DFT results

| formula | symmetry | system | method | remark | ΔE_sub [eV] |
|---|---|---|---|---|---|
| cubic Pt3Hg | No. 221 | Au-on-Hg substitution (AuHg), 1 out of 8 | DFT (PBEsol) | - | 0.09 |
| MgZnTe2 | P-4m2 | Cl substituting for Te, 1 in 16 | PET-OMat-S+D3(BJ) (machine-learned potential) | - | -0.61 |
| AgTaS3 | Cmcm | P substituting for S (4-fold site), 1 in 18 | PET-OMAD-S (machine-learned potential) | - | 1.26 |
| cubic Li3TlTe3 | No. 221 | Pb-on-Tl substitution (PbTl), 1 out of 8 | r2SCAN+rVV10 | doubtful | -0.28 |
| Cu3PTe4 | I-42m | Zn substituting for Cu (site 1 of 2), 1 in 12 | SevenNet-0 (machine-learned potential) | doubtful: it relaxed to a cell whose proportions differ from the given one's by over 8% | -0.52 |
| triclinic LaCu2InO4 | No. 2 | Sn-on-In substitution (SnIn), 1 out of 4 | DFT (PBE) | doubtful: it relaxed to a cell whose proportions differ from the given one's by over 8% | 0.77 |
| cubic ThO2 | No. 225 | F-on-O substitution (FO), 1 out of 16 | SevenNet-0 (machine-learned potential) | - | 0.89 |
| orthorhombic WMo3S8 | No. 44 | Bi-on-Mo substitution (BiMo) (site 1 of 2), 1 out of 6 | rev-vdW-DF2 | - | 6.44 |
| orthorhombic YAlO3 | No. 74 | La-on-Y substitution (LaY), 1 out of 8 | PET-MAD-S 1.6+D3(BJ) (machine-learned potential) | - | 0.27 |
| monoclinic NaYC2O6 | No. 5 | B-on-C substitution (BC), 1 out of 6 | SevenNet-0+D3(BJ) (machine-learned potential) | - | -0.96 |
| Na4SeSO8 | F222 | F substituting for O (4-fold site), 1 in 16 | SevenNet-0+D3(BJ) (machine-learned potential) | - | -0.66 |
| 1T-HfSe2 | P-3m1 | Cl substituting for Se, 1 in 18 | DFT (LDA) | doubtful | -1.04 |
| hexagonal MoN | No. 194 | Ti-on-Mo substitution (TiMo) (site 1 of 2), 1 out of 16 | DFT (PBEsol) | doubtful: it includes the strain energy of another functional's geometry | -3.17 |
| rhombohedral LaBiO3 | No. 161 | Pb-on-Bi substitution (PbBi), 1 out of 6 | DFT (PBE) | doubtful: it includes the strain energy of another functional's geometry | 0.97 |
| monoclinic Ta3CN2 | No. 8 | Hf-on-Ta substitution (HfTa) (6-fold site), 1 out of 18 | DFT (PBE) | doubtful | -0.13 |
| rhombohedral MoRe3S4Te4 | No. 160 | Br-on-S substitution (BrS) (next to 3 Re), 1 out of 8 | SCAN | doubtful: it includes the strain energy of another functional's geometry | 1.76 |